{"formula": "Si-O scission of Si(CH2CH2CF3)(OH)2-OSiH3 by H2O aided by H3PO4 in water, modelling a low-k film or a silane-derived monolayer", "case": "associative pathway, 3 additional explicit waters, etchant concentration 1 mol/L", "xc": "r²SCAN-D4/SMD//B3LYP-D4", "remark": "this method missed its lab check; the change with temperature is unreliable", "log10 of the pseudo-first-order Eyring rate constant per bond in s⁻¹ at 80 °C and 1 mol/L etchant": -1.4, "log10 of the pseudo-first-order Eyring rate constant per bond in s⁻¹ at 160 °C and 1 mol/L etchant": -1.1}
{"formula": "the aqueous cleavage of the Si-O bond of Si(OH)F2-OSiH3 (a cluster model of SiO2) by acid hydrolysis with H3O⁺", "case": "1 further explicit water, etchant at 1 mol/L, associative path", "xc": "PBE0-D3(BJ)/SMD//B3LYP-D4", "remark": "this method missed its lab check; the change with temperature is unreliable; with so few waters the barrier may be far off", "log10 of the pseudo-first-order Eyring rate constant per bond in s⁻¹ at 80 °C and 1 mol/L etchant": -4.2, "log10 of the pseudo-first-order Eyring rate constant per bond in s⁻¹ at 160 °C and 1 mol/L etchant": -2.6}
{"formula": "the aqueous cleavage of the Si-As bond of SiF3-AsH2 (a cluster model of arsenic-doped silicon) by OH⁻", "case": "3 further explicit waters, etchant at 1 mol/L, associative path", "xc": "r²SCAN-D4/SMD//B3LYP-D4", "remark": "this method missed its lab check; the change with temperature is unreliable", "log10 of the pseudo-first-order Eyring rate constant per bond in s⁻¹ at 80 °C and 1 mol/L etchant": 5.6}
{"formula": "aq. HOCl oxidation of SiH2(GeH3)-GeH3 (Si-Ge bond, SiGe cluster model)", "case": "oxidation by a one-step mechanism, 1 mol dm⁻³ etchant, 3 explicit water molecules added", "xc": "r²SCAN-D4/SMD//B3LYP-D4", "remark": "this method missed its lab check; the change with temperature is unreliable; only the oxidant's O transfer was searched, and its Cl transfer may be much faster; ωB97M-V's barriers for Ge and SiGe are far above those from measured etch rates", "log10 of the pseudo-first-order Eyring rate constant per bond in s⁻¹ at 80 °C and 1 mol/L etchant": 1.4}
{"formula": "Si–Si bond cleavage by water in the Si cluster model Si(SiH3)(OH)2-SiH3 in the aqueous phase", "case": "direct mechanism in pure water, no adduct, 2 extra explicit H2O", "xc": "ωB97M-V/C-PCM//B3LYP-D4", "remark": "this method missed its lab check; the change with temperature is unreliable; a lower path may exist", "log10 of the Eyring rate constant per bond (s⁻¹) in pure water at 80 °C": -3.6, "log10 of the Eyring rate constant per bond (s⁻¹) in pure water at 160 °C": -2.0}
{"formula": "Zr-O cleavage by aqueous HO2⁻ (O-O bond preserved) in a Zr(OH)3-OZr(OH)3 cluster representing ZrO2", "case": "3 additional explicit H₂O, etchant at 1 mol L⁻¹, path starting with binding of the new group at the metal center", "xc": "ωB97M-V/C-PCM//B3LYP-D4", "remark": "this method missed its lab check; the change with temperature is unreliable; the metal has fewer neighbors than in many solids, so may react far more easily than its film; the metal may hold too few waters; ωB97M-V's barriers on metals are below measured ones; forms with a further bridge, which can be much lower, were left out", "log10 of the pseudo-first-order Eyring rate constant per bond in s⁻¹ at 80 °C and 1 mol/L etchant": 6.3}
{"formula": "the aqueous cleavage of the Si-O bond of SiF3-OAl(OH)3⁻ (a cluster model of a silicate of Al) by H3PO4", "case": "3 further explicit waters, etchant at 1 mol/L, associative path", "xc": "r²SCAN-D4/SMD//B3LYP-D4", "remark": "this method missed its lab check; the change with temperature is unreliable; the metal has fewer neighbors than in many solids, so may react far more easily than its film; the metal may hold too few waters; forms with a further bridge, which can be much lower, were left out", "log10 of the pseudo-first-order Eyring rate constant per bond in s⁻¹ at 80 °C and 1 mol/L etchant": 6.0, "log10 of the pseudo-first-order Eyring rate constant per bond in s⁻¹ at 160 °C and 1 mol/L etchant": 6.4}
{"formula": "aqueous-phase oxidation by the ClO⁻ anion of the Si-Si bond in SiF2-Si on a silicon (100) surface modeled by an edge of a ten-atom silicon cage with H termination", "case": "oxidation by a one-step mechanism, 1 mol dm⁻³ etchant, 3 explicit water molecules added", "xc": "LC-ωPBE-D3(BJ)/SMD//B3LYP-D4", "remark": "this method missed its lab check; the change with temperature is unreliable; rough, as its top isn't a saddle; only the oxidant's O transfer was searched, and its Cl transfer may be much faster", "log10 of the pseudo-first-order Eyring rate constant per bond in s⁻¹ at 80 °C and 1 mol/L etchant": 5.0}